Hf2SnS6, sheet by DFT-PBEsol => harmonic average of the effective mass of holes over crystal directions 0.393 mₑ